rutile GeO2 (P42/mnm), N on O's site next to interstitial H, charge +1, spin 1/2, about Cs symmetry, nucleus: Ge with 5 O at 1.82 to 2.05 Å and 1 N at 1.90 Å, 1.9 Å from the atom with the most spin, mean of 2 alike by r²SCAN on HSE06 geometries → ⁷³Ge NQCC (eQV_zz/h) 39.3 MHz, Voronoi spin population of the atom -0.009 electrons